HSE gives MgCd2Zn5O8 (Pm) a lattice constant a of 5.746 Å, a b lattice parameter of 3.323 Å and a c-axis length of 10.83 Å.
HSE gives Co3 Ni1 Pd1 (#63) a magnetic moment of 1.39 Bohr magnetons per atom.
r²SCAN predicts that a neutral antimony-site vacancy (V$_{Sb}$) (next to 2 Sn and 2 Zn) in Ga1 Sb3 Sn1 Zn1 (#44) (30-atom cell, chemical potentials of the pure elements) has an E$_{form}$ of 1.22 eV.
PET-OMAD-S (machine-learned potential) predicts that Al2 Nb1 Rh1 (#123) has an elastic tensor component C$_{44}$ of 114.5 GPa, a Poisson's ratio (Voigt–Reuss–Hill average) of 0.288, a speed of sound (longitudinal, polycrystalline) of 6.202 km/s, a speed of sound (shear waves, polycrystal) of 3.382 km/s and a Debye temperature from elastic constants of 457.8 K.
LDA predicts that cadmium at the aluminum position (Cd$_{Al}$) in Al1 Cr3 Nb2 (#166) (1 of 4 replaced) has a density of states within about 0.4 eV of the Fermi energy of 0.717 states/eV per atom.
r²SCAN+SOC predicts that the (110) facet of C1 Ga1 V3 (#63) (5.7 Å thin film) (remark: doubtful: it includes the strain energy of another functional's geometry) has a surface energy γ of 2.88 J m-2.
HISS predicts that Ag2 As1 S4 Tl1 (#23) has a theoretical direct band gap of 2.275 eV.
r²SCAN+rVV10 gives SrTa2O6 (P-31m) a theoretical direct band gap of 4.936 eV. Experimentally, SrTa2O6 (orthorhombic, Pnma) has a band gap of 4.4 eV.
GGA-PBEsol predicts that CoAg2Al2 (R3m) has a magnetic moment of 0.19 Bohr magnetons per atom.
GGA-PBEsol gives the (100) surface of ZrTiN (Pmn21) (4.7 Å film) a surface energy γ of 2.49 J m-2.
GGA-PBEsol predicts that gallium at the aluminum position (Ga$_{Al}$) in Heusler TiCo$_{2}$Al (#225) (1 of 8 replaced) has a substitution energy E$_{sub}$ of 0.29 eV.
HSE predicts that La3NTe3 (C2/m) has a theoretical widest gap in the density of states around E$_{F}$ of 1.816 eV and a theoretical energy gap between occupied and unoccupied states of 1.816 eV.